## CsIBr$_{2}$(10$\bar{1}$0) in R$\bar{3}$m, rhombohedral, 11.1 Å thick layer
PBEsol results
electron affinity: 3.99 eV

## CdCl$_{2}$ in R$\bar{3}$m, rhombohedral, free-standing 2D crystal, 3L
r2SCAN results
ionization potential: 8.34 eV

## BaAcO2I in I4mm
MACE-MPA-0 (machine-learned potential) results
elastic constant C44: 6.43 GPa
Poisson's ratio (Hill average): 0.293
longitudinal speed of sound in a polycrystal: 3.034 km/s
transverse speed of sound in a polycrystal: 1.641 km/s
elastic Debye temperature: 179.6 K

## Rb$_{2}$KRhF$_{6}$(110) in Fm$\bar{3}$m, cubic, 12.6 Å thick layer
vdW-DF3-opt1 results
remark: doubtful: it includes the strain energy of another functional's geometry
surface energy: 0.43 J/m²

## Ga2Al2PAs3 in Amm2
r2SCAN results
lattice constant a: 3.978 Å
lattice constant b: 7.951 Å
lattice constant c: 11.23 Å

## VIr$_{5}$(100) in Cmmm, orthorhombic, 7.6 Å thick layer
vdW-DF2 results
remark: doubtful: it includes the strain energy of another functional's geometry
surface energy: 2.79 J/m²

## Sb$_{2}$S$_{3}$ in P$\bar{1}$, triclinic, substitutional Ge on the Sb site (Ge$_{\mathrm{Sb}}$) (site 3 of 4), on 1 of 16 sublattice sites
rVV10 results
calculated widest gap near the Fermi level: 1.563 eV
calculated gap between filled and empty levels: 0.000 eV
lab value: undoped Sb2S3 (Pnma): band gap 1.62 eV

## CaAuZn$_{2}$Ge in I4mm, tetragonal, neutral antisite Ge on the Au sublattice (Ge$_{\mathrm{Au}}$), relative to the pure elements, supercell of 25 atoms
PET-MAD-S 1.6 (machine-learned potential) results
defect formation energy: 0.45 eV